Computed values

In experiments on unstrained LaInO3 (perovskite, Pnma), the static permittivity is 39. At the r²SCAN level, LaInO3 (space group P63/mmc) (-2% uniaxial strain along [11-20]) shows a total (electronic + ionic) dielectric constant of 19.2.